Simulation summary

r2SCAN run on non-crystalline In-Ga oxide of metal composition In:Ga = 1:1, In atom (bonded to 5 O; to 6 O without the defect; 2.27 Å from the defect) at an O vacancy (charge +2; the missing O was bonded to 2 In and 1 Ga; nearest metals In at 1.9 Å, In at 2.3 Å, Ga at 2.6 Å, Ga at 3.1 Å and In at 3.2 Å) (remark: not checked against measurements; a learned potential made the glass; without the cell's charged background, about 0.2 eV higher per unit of positive charge; with the core hole its sign may differ) finished: initial-state In 1s core-level binding energy shift relative to the In average in the defect-free film = 0.59 eV, initial-state In 1s core-level binding energy shift relative to the same atom in the defect-free structure = 0.29 eV
r2SCAN run on amorphous In-Zn oxide (In:Zn = 2:1), In atom (bonded to 6 O; 3.57 Å from the defect) at interstitial H (charge +1; as a hydroxyl; nearest metals In at 2.6 Å, In at 2.7 Å, In at 2.7 Å, Zn at 2.8 Å and In at 2.9 Å) (remark: not checked against measurements; a learned potential made the glass; includes a lasting rearrangement of the glass; without the cell's charged background, about 0.2 eV higher per unit of positive charge; with the core hole its sign may differ) finished: initial-state In 1s core-level binding energy shift relative to the In average in the defect-free film = -0.50 eV, initial-state In 1s core-level binding energy shift relative to the same atom in the defect-free structure = -0.10 eV
r2SCAN run on amorphous 5:1:6 indium-gallium-zinc oxide, In atom (bonded to 5 O; 3.64 Å from the defect) at interstitial H (charge +1; as a hydroxyl; nearest metals Zn at 2.4 Å, In at 2.5 Å, In at 2.6 Å, In at 2.7 Å and In at 3.0 Å) (remark: not checked against measurements; a learned potential made the glass; the structure isn't a minimum in HSE06; without the cell's charged background, about 0.2 eV higher per unit of positive charge; with the core hole its sign may differ) finished: initial-state In 1s core-level binding energy shift relative to the In average in the defect-free film = 0.32 eV, initial-state In 1s core-level binding energy shift relative to the same atom in the defect-free structure = 0.15 eV
r2SCAN run on amorphous In-Zn oxide (In:Zn = 1:1), In atom (neighbours O at 2.07, 2.10, 2.11, 2.13 and 2.24 Å; nearest metal In at 3.07 Å), defect-free, quenched sample 6 (remark: not checked against measurements; a learned potential made the glass) finished: initial-state In 1s core-level binding energy shift relative to the In average in the defect-free film = -0.24 eV
r2SCAN run on amorphous 2:3:1 indium-gallium-zinc oxide, In atom (bonded to 4 O and 1 H; to 5 O without the defect; 1.93 Å from the defect) at an O vacancy holding two H (charge +2; as one H on metal and a hydroxyl; the missing O was bonded to 1 In and 2 Ga; nearest metals Ga at 1.9 Å, In at 1.9 Å, Ga at 3.1 Å, Ga at 3.2 Å and Ga at 3.6 Å) (remark: not checked against measurements; a learned potential made the glass; includes a lasting rearrangement of the glass; without the cell's charged background, about 0.2 eV higher per unit of positive charge; with the core hole its sign may differ) finished: initial-state In 1s core-level binding energy shift relative to the In average in the defect-free film = 0.53 eV, initial-state In 1s core-level binding energy shift relative to the same atom in the defect-free structure = 0.61 eV
r2SCAN run on amorphous InGaZnO4 generated with a cooling rate of 3 K/ps, In atom (bonded to 6 O; to 5 O without the defect; 2.65 Å from the defect) at interstitial H (charge +1; as a hydroxyl; nearest metals Ga at 2.5 Å, In at 2.7 Å, Ga at 2.9 Å, In at 3.1 Å and Zn at 3.1 Å) (remark: not checked against measurements; a learned potential made the glass; without the cell's charged background, about 0.2 eV higher per unit of positive charge; with the core hole its sign may differ) finished: initial-state In 1s core-level binding energy shift relative to the In average in the defect-free film = -0.25 eV, initial-state In 1s core-level binding energy shift relative to the same atom in the defect-free structure = 0.26 eV
r2SCAN run on amorphous 4:1:1 indium-gallium-zinc oxide, In atom (bonded to 6 O; 3.65 Å from the defect) at an O vacancy (charge +2; the missing O was bonded to 3 In; nearest metals In at 2.3 Å, In at 2.4 Å, In at 2.8 Å, In at 3.6 Å and In at 3.6 Å) (remark: not checked against measurements; a learned potential made the glass; includes a lasting rearrangement of the glass; without the cell's charged background, about 0.2 eV higher per unit of positive charge; with the core hole its sign may differ) finished: initial-state In 1s core-level binding energy shift relative to the In average in the defect-free film = -0.05 eV, initial-state In 1s core-level binding energy shift relative to the same atom in the defect-free structure = 0.28 eV
r2SCAN run on amorphous In-Zn oxide (In:Zn = 5:1), In atom (with a share of the trapped electrons; neighbours O at 2.17, 2.25, 2.30, 2.32 and 2.45 Å; nearest metal Zn at 2.79 Å; 3.53 Å from the defect) at interstitial H (charge -1; as a hydroxyl; nearest metals Zn at 2.4 Å, In at 2.6 Å, In at 2.6 Å, In at 2.7 Å and In at 2.9 Å) (remark: not checked against measurements; a learned potential made the glass; metals trap two of the electrons, and in HSE06 such forms are almost never as stable as charge +1; includes a lasting rearrangement of the glass; without the cell's charged background, about 0.2 eV higher per unit of positive charge; with the core hole its sign may differ) finished: initial-state In 1s core-level binding energy shift relative to the In average in the defect-free film = 0.42 eV, initial-state In 1s core-level binding energy shift relative to the same atom in the defect-free structure = 0.68 eV